K2TcBr2F4 (space group C2/m) by r2SCAN meta-GGA -> energy offset ΔE to the next same-spin valence band 0.19 eV
Au6 Ca1 Zn1 (space group P4/mmm, #123) by r2SCAN meta-GGA -> Au–Zn nearest-neighbor distance 2.64 Å, nearest-neighbour Au–Au distance 2.65 Å, Ca–Au nearest-neighbor distance 3.10 Å